Calculated properties

## adsorbate-free Ir(111), surface Ir atom (bonded to 9 Ir, and to O of the adsorbate; level with the adsorbate-free surface's top heavy atom) beside intact adsorbed MoOCl4, coverage 0.98 × 10¹⁴ cm⁻²
r²SCAN+rVV10 results
remark: partly dissociated, with a bond stretched by over 18%; at best metastable, as a reacted form is lower
shortest Ir–Ir bond length: 2.66 Å
upper end of the Ir–Ir bond-length range: 2.83 Å
Ir(surface)-O(adsorbate) bond distance: 2.05 Å